Simulation summary

DFT-r2SCAN predicts that orthorhombic Re2Rh2Ir intermetallic (Cmcm) has a volume per atom of 14.1 Å3/atom. DFT-PBE predicts that hexagonal PrHBr2 (P6_3/mmc) has a volume per atom of 28.5 Å3/atom.